With DFT (r2SCAN), we obtain for SiO2 (I41/amd) (remark: doubtful: it includes the strain energy of another functional's geometry) a total-energy difference E − E_Fddd of 197.3 meV atom⁻¹.